Calculated properties

We ran ωB97M-V//PBE0-D3(BJ) on the gas-phase reaction Rh(hfac)(CO)2 + H2 → RhH(CO)2 + Hhfac (hfac: hexafluoroacetylacetonato) (remark: not checked against measurements; the saddle lies below the separated products; oxidative addition wasn't searched) and found that its one-step enthalpic barrier at 298 K, measured from the isolated reactants is 107.0 kJ mol⁻¹, its Gibbs free energy of activation at 298 K and 1 bar (one step, relative to separated reactants) is 136 kJ mol⁻¹, its Gibbs free energy of activation at 500 K and 1 bar (one step, relative to separated reactants) is 158 kJ mol⁻¹ and its Gibbs free energy of activation at 700 K and 1 bar (one step, relative to separated reactants) is 180 kJ mol⁻¹.
When the gas-phase reaction Te(NEtMe)2 + H2O → Te(NEtMe)(OH) + HNEtMe is calculated with ωB97M-V//PBE0-D3(BJ) (remark: not checked against measurements; the barrier from the reactants' complex may be much higher), the one-step enthalpic barrier at 298 K, measured from the isolated reactants is 33.9 kJ mol⁻¹, the Gibbs free energy of activation at 298 K and 1 bar (one step, relative to separated reactants) is 80 kJ mol⁻¹, the Gibbs free energy of activation at 500 K and 1 bar (one step, relative to separated reactants) is 111 kJ mol⁻¹ and the Gibbs free energy of activation at 700 K and 1 bar (one step, relative to separated reactants) is 142 kJ mol⁻¹.